First-principles data

detailed balance with unit sticking on optB88-vdW//rev-vdW-DF2 run on CH2CNH on the Al/Ru-terminated (110) surface of RuAl (remark: the same calculation in rev-vdW-DF2 missed its lab check on binding energies) finished: log₁₀ of the desorption rate coefficient in s⁻¹ at 200 °C = -7.4, log₁₀ of the desorption rate coefficient in s⁻¹ at 300 °C = -2.9, log₁₀ of the desorption rate coefficient in s⁻¹ at 400 °C = 0.2
detailed balance with unit sticking on optB88-vdW//rev-vdW-DF2 run on CH2CH2CH2CH2CH2CH2CHCH ring adsorbed on Ir(100) (remark: the same calculation in rev-vdW-DF2 missed its lab check on binding energies) finished: log₁₀ of the desorption rate coefficient in s⁻¹ at 200 °C = -3.2, log₁₀ of the desorption rate coefficient in s⁻¹ at 300 °C = 0.5, log₁₀ of the desorption rate coefficient in s⁻¹ at 400 °C = 3.1
detailed balance with unit sticking on r2SCAN+rVV10//rev-vdW-DF2 run on Zr(N(CH3)2)3Cp adsorbed on Al-terminated D023-ZrAl3(110) (remark: the same calculation in rev-vdW-DF2 missed its lab check on binding energies) finished: log₁₀ of the desorption rate coefficient in s⁻¹ at 200 °C = 2.9, log₁₀ of the desorption rate coefficient in s⁻¹ at 300 °C = 6.1, log₁₀ of the desorption rate coefficient in s⁻¹ at 400 °C = 8.3
detailed balance with unit sticking on rev-vdW-DF2 run on N(CH3)3 adsorbate on NiAl(100), Al-terminated (remark: this method missed its lab check on binding energies) finished: log₁₀ of the desorption rate coefficient in s⁻¹ at 200 °C = 5.3, log₁₀ of the desorption rate coefficient in s⁻¹ at 300 °C = 7.2, log₁₀ of the desorption rate coefficient in s⁻¹ at 400 °C = 8.6